Simulation summary

With r²SCAN, we obtain for Cu2TiSe3 [C2/m] a r2SCAN electron-phonon coupling constant λ at a doping of 0.05 holes per atom of 0.246, a r2SCAN ωln for hole doping of 0.05 per atom of 13.3 meV, a superconducting critical temperature Tc at a hole doping of 0.05 per atom (anisotropic theory, r2SCAN) of 0.0 K and a superconducting critical temperature Tc at a hole concentration of 0.05 per atom in r2SCAN of 0.0 K.